DFT results

[r2SCAN] tetragonal ordered In0.5Al0.5F2 (I4/mcm, no. 140): average In Bader charge = 0.94 e, average Al Bader charge = 2.65 e, average F Bader charge = -0.90 e
[r²SCAN+rVV10] monoclinic C17H16ClNO (P2_1, no. 4): average C Bader charge = 0.09 e, average H Bader charge = 0.08 e, average O Bader charge = -1.26 e, average N Bader charge = -1.30 e, average Cl Bader charge = -0.26 e
[r2SCAN] Ca2PdPt4Sn3 (P-4m2): average Ca Bader charge = 1.44 e, average Pd Bader charge = -0.40 e, average Pt Bader charge = -1.04 e, average Sn Bader charge = 0.56 e
[r2SCAN] Sc2CH2 (P-3m1): average Sc Bader charge = 1.76 e, average C Bader charge = -2.12 e, average H Bader charge = -0.70 e
[r2SCAN] hexagonal ScZrSi (P-62m, no. 189): average Sc Bader charge = 1.36 e, average Zr Bader charge = 0.94 e, average Si Bader charge = -2.30 e
[r2SCAN] monoclinic La6FeNi2 (P2_1/c, no. 14): average La Bader charge = 0.76 e, average Fe Bader charge = -1.41 e, average Ni Bader charge = -1.57 e
[r2SCAN] BaZnO2 (P3121): average Ba Bader charge = 1.54 e, average Zn Bader charge = 1.21 e, average O Bader charge = -1.38 e
[r2SCAN] orthorhombic V2FeSi (Ama2, no. 40): average V Bader charge = 0.70 e, average Fe Bader charge = -0.36 e, average Si Bader charge = -1.05 e